Calculated properties

Compound & Symmetry & System & Functional & Remark & Result \\
\hline
Rb2PdI6 & Fm-3m & Ba substituting for Rb, 1 in 8 & r2SCAN & doubtful & energy of substitution -2.8 eV \\
La5AgSn2 & I4/mmm & Li substituting for Ag, 1 in 4 & PBEsol & - & energy of substitution 0.0 eV \\
YAuAgIn & No. 216 & (110) surface plane, 7.3 Å thick film & LDA & - & N(E) within ~0.2 eV of E$_F$ 0.674 states/eV per atom \\
Pd4Ge & Cmmm & - & PET-MAD-S 1.6 (machine-learned potential) & - & formation energy from the elements -0.3 eV atom⁻¹ \\
Hf$_3$NbAl$_2$ & No. 164 & - & r2SCAN & - & N(E) within ~0.4 eV of E$_F$ 0.750 states/eV per atom \\
GeSiN$_2$O & No. 9 & Ga substitutional on Si, 16.7% Ga substitution & LDA & - & computed width of the largest electronic gap close to E$_F$ 3.535 eV; computed E$_{LUMO}$ − E$_{HOMO}$ 0.000 eV \\
CsLiTlBi & R3m & (11-20) surface, 4.9 Å film & PET-MAD-S 1.6 (machine-learned potential) & - & surface energy 0.3 J m-2 \\
Cd$_5$Se$_3$Te$_2$ & No. 160 & (010) surface plane, 6.6 Å thick film & SOGGA & - & EA 4.0 eV \\
Ta4NbW5 & Cmmm & - & HSE06 & - & computed band-gap energy 0.0 eV \\
La$_2$Pd$_4$AgSi$_3$ & No. 115 & Al substitutional on Si (4-fold site), sublattice concentration 1/12 & r2SCAN+SOC & - & N(E) within ~0.4 eV of E$_F$ 0.549 states/eV per atom \\
Ba$_2$Cu$_6$P$_3$ & No. 189 & (10$\bar{1}$0) surface plane, 13.3 Å thick film & r2SCAN+SOC & - & N(E) within ~0.2 eV of E$_F$ 0.196 states/eV per atom \\
Ag$_5$Cu$_3$ & No. 99 & Fe substitutional on Cu (site 1 of 3), sublattice concentration 1/12 & r2SCAN+rVV10 & - & N(E) within ~0.4 eV of E$_F$ 0.328 states/eV per atom; spin polarisation of the electronic states near the Fermi level -15.88 %; total spin magnetic moment of the cell 3.215 μ_B; maximum local spin moment 3.158 μ_B \\